Calculated properties

With hybrid DFT (HSE06), we obtain for wurtzite Al0.75Sc0.25N:Zr with 6.25% cation-site substitution and 2.08% of cation sites vacant for charge compensation (stress-free, one quasi-random Al32Sc12Zr3N48 cell) (remark: the same calculation in r2SCAN+rVV10 missed its lab check) a basal-plane high-frequency permittivity ε∞,11, 3 ∥ c of 4.80 and an ε∞ (E ∥ c) of 5.05.

Calculations on La-doped wurtzite AlN with La on 16.7% of cation sites, confined to alternate (0001) planes (stress-free, Al40La8N48 cell) with DFT (r2SCAN) (remark: the same calculation in r2SCAN+rVV10 missed its lab check) yield a basal-plane high-frequency permittivity ε∞,11, 3 ∥ c of 5.23 and an ε∞ (E ∥ c) of 5.09.

With DFT (LDA), we obtain for GaN (wurtzite), La content 16.7% of cation sites ((0001) film at +2% biaxial strain, one quasi-random Ga40La8N48 cell) (remark: the same calculation in r2SCAN+rVV10 missed its lab check) a basal-plane high-frequency permittivity ε∞,11, 3 ∥ c of 6.81 and an ε∞ (E ∥ c) of 6.75.

With DFT (LDA), we obtain for GaN (wurtzite), Zn content 8.33% and Zr content 8.33% of cation sites ((0001) film at -2% biaxial strain, one quasi-random Ga40Zn4Zr4N48 cell) (remark: the same calculation in r2SCAN+rVV10 missed its lab check) a basal-plane high-frequency permittivity ε∞,11, 3 ∥ c of 6.01 and an ε∞ (E ∥ c) of 6.40.

With hybrid DFT (HSE06), we obtain for GaN (wurtzite), Dy content 8.33% of cation sites (stress-free, one quasi-random Ga44Dy4N48 cell) (remark: the same calculation in r2SCAN+rVV10 missed its lab check) a basal-plane high-frequency permittivity ε∞,11, 3 ∥ c of 5.27 and an ε∞ (E ∥ c) of 5.40.

With DFT (LDA), we obtain for GaN (wurtzite), B content 16.7% of cation sites ((0001) film at -3% biaxial strain, one quasi-random Ga40B8N48 cell) (remark: the same calculation in r2SCAN+rVV10 missed its lab check) a basal-plane high-frequency permittivity ε∞,11, 3 ∥ c of 5.42 and an ε∞ (E ∥ c) of 5.99.

Calculations on Al0.67Sc0.33N (wurtzite), B content 16.7% of cation sites ((0001) film at +1% biaxial strain, one quasi-random Al24Sc16B8N48 cell) with r2SCAN+rVV10 (remark: this method missed its lab check) yield a basal-plane high-frequency permittivity ε∞,11, 3 ∥ c of 5.29 and an ε∞ (E ∥ c) of 5.41.

With r2SCAN+rVV10, we obtain for GaN (wurtzite), Mg content 25% and Ti content 25% of cation sites (stress-free, one quasi-random Ga24Mg12Ti12N48 cell) (remark: this method missed its lab check) a basal-plane high-frequency permittivity ε∞,11, 3 ∥ c of 5.86 and an ε∞ (E ∥ c) of 6.07.